| Formula | Theory | V-H distance (centre to ligand) [Å] | Intrinsic atomic orbital charge on the central V [e] | Bader charge on the central V [e] |
|---|---|---|---|---|
| gaseous VH4 | PBE0-D3(BJ) | 1.635 | 1.09 | 1.66 |